- ferroelectric Pca2_1 ZrO₂(001) film sandwiched between Mo(110) electrodes under short-circuit conditions, 8 cation planes thick, bcc Mo strained to fit the film, abrupt single-domain model, polarization counted from cubic fluorite, with 1/2 O added for each outermost cation at its top interface, polarized away from the top interface, planes counted from the interface that the polarization points away from: r2SCAN+rVV10 (remark: not checked against measurements) LDOS at E_F (cation plane 1) 0.052 per eV per cation, LDOS at E_F (cation plane 2) 0.0033 per eV per cation, LDOS at E_F (cation plane 3) 0.00020 per eV per cation, LDOS at E_F (cation plane 4) 2e-05 per eV per cation, LDOS at E_F (cation plane 5) 5e-05 per eV per cation, LDOS at E_F (cation plane 6) 0.00067 per eV per cation
- β-Si3N4(0001) with 6.0 F and 6.0 NH per nm², one impact of a neutral 50 eV Ar atom, incident along the normal, aimed at a point 0.1 Å from the highest Si atom, on a line that passes 0.93 Å from F 1.1 Å above the top and 0.10 Å from Si 0.1 Å below the top, slab at 0 K: r2SCAN molecular dynamics (remark: one trajectory, not a mean) largest depth attained by Ar along the inward normal from the uppermost host atom (negative above it) -0.92 angstrom, r_min(projectile–F) over the trajectory 1.51 angstrom, r_min(projectile–H) over the trajectory 2.03 angstrom, r_min(projectile–N) over the trajectory 1.88 angstrom, r_min(projectile–Si) over the trajectory 1.53 angstrom, max. recoil KE of any Si slab atom 7.42 eV
- amorphous multicomponent oxide with In, Ga and Zn cations in a mole ratio of 2:1:2, H atom (neighbours Zn at 1.60 Å (which has 3 O), Ga at 1.77 Å (4 O); nearest O at 2.37 and 2.58 Å) at interstitial H (charge -1; as H on metal; nearest metals Zn at 1.6 Å, Ga at 1.8 Å, In at 2.8 Å, In at 3.1 Å and In at 3.3 Å): LAK on r2SCAN geometries (remark: such values missed their lab check, which had only other elements; a learned potential made the glass; usually not the lowest form at this charge) NQCC C_Q for ²H 0.066 MHz, quadrupolar asymmetry 0.41
- reaction iPr-dad* → CH3CH(CH3)NCHCHNC(CH3)CH3* + H* on Ni(111), iPr-dad: 1,4-diisopropyl-1,4-diazabutadiene: rev-vdW-DF2 (remark: not checked against measurements) ΔE of reaction with adsorbates at infinite separation -0.17 eV
- Mo3Al (Pm-3n), Ta migration by the vacancy mechanism, on Mo's site, paired with a vacancy of Mo: DFT-r2SCAN (remark: not checked against measurements; an upper bound; activation energies built on it missed their lab check) diffusion barrier along [100] 3.72 eV, upper limit on the migration energy for diffusion in all three dimensions 3.79 eV, energy of the highest solute–vacancy exchange transition state above the lowest-energy solute–vacancy pair 3.55 eV
- Ir(100) without adsorbates, recoil ejection of Ir from the surface, θ = 0° kick along the outward normal to the uppermost atom (Ir, 8 Ir-Ir bonds), 1.18 nm² cell, 0 K: RPBE on r2SCAN geometries (remark: the same calculation in r2SCAN missed its lab check on differences between elements' cohesive energies) neutral Ir removal energy at frozen geometry 7.18 eV
- grain-boundary diffusion of Ca along the Σ11 (113)[1-10] symmetric tilt boundary of fcc Rh: DFT-PBEsol (remark: the same calculation in r2SCAN missed its lab check) ΔE_sub of Ca relative to the most stable Ca state there 0.00 eV, relative stability of the Ca_Rh–V_Rh pair (energy above the most stable Ca state there) 0.11 eV
- Zn4SeS3 (P-43m), Pb on Zn's site, an ordered alloy: r2SCAN with HSE06 band edges (remark: spin-orbit coupling matters here, and is left out; the host's gap may be too narrow) transition level ε(2+/+) measured from the VBM 0.48 eV, transition level ε(2+/+) measured down from the CBM 2.55 eV, transition level ε(+/0) measured from the VBM 1.01 eV, transition level ε(+/0) measured down from the CBM 2.02 eV